Simulation summary

When a Ga atom (bonded to 4 O; 3.34 Å from the defect) at an O vacancy (charge +2; the missing O was bonded to 3 Ga; nearest metals Ga at 1.9 Å, Ga at 2.4 Å, Ga at 2.7 Å, Ga at 3.0 Å and Ga at 3.2 Å) in amorphous form of Ga$_2$O$_3$ is calculated with DFT (r2SCAN) (remark: such values missed their lab check; a learned potential made the glass), the C_Q (e²qQ/h) of ⁷¹Ga is 12.6 MHz and the quadrupole asymmetry parameter η is 0.65.

We ran r2SCAN+rVV10 on a Nb atom (in Cl4Nb; bonded to 4 Cl, and to O and 2 Ir of the surface) of reacted NbCl5 (split into Cl4Nb (on Ir and O) and Cl (on Ir)) on Ir(111), with a quarter layer of O in fcc hollows (2×2) (coverage 0.98 per nm²) (remark: other products may be lower) and found that its smallest bond length d(Nb–Cl) is 2.32 Å, its maximum bond distance r$_{max}$(Nb–Cl) is 2.82 Å, its Nb(adsorbate)-O(surface) bond distance is 1.78 Å, its minimum adsorbate–substrate bond length d(Nb–Ir) is 2.61 Å, its maximum Nb–Ir bond distance to the substrate is 3.18 Å and its height h above the top non-H atom of the adsorbate-free slab is 1.1 Å.

We ran PBEsol ΔSCF on r2SCAN+rVV10 geometries on a Zn atom (bonded to 3 O of the surface) of the adsorbed product of the step O-H* + O-ZnMe* → (O)2Zn* + CH4 (earlier: ZnMe2 binds at O-H and loses Me as CH4) on amorphous SiO2 with 4.1 OH per nm² (coverage 0.69 per nm²) (remark: its lab check passed, but had no case like this; one small patch, and a learned potential made the glass; the surface is metastable, as it has a lower form; its calibration, in a metal, may not carry over; the product may have lower forms) and found that its Zn 2p3/2 core ionization energy (relative to the vacuum level of the surface with no adsorbate, calibrated using one experimental peak) is 1028.77 eV.

When a Ga atom (bonded to 4 O at 1.84 to 1.87 Å) (the lower in coupling of 2 such) in amorphous Ga-Zn-O with Ga:Zn = 1:1 (non-defective cell, melt-quench realization 6) is calculated with DFT (r2SCAN) (remark: such values missed their lab check; a learned potential made the glass), the C_Q (e²qQ/h) of ⁷¹Ga is -11.5 MHz and the quadrupole asymmetry parameter η is 0.25.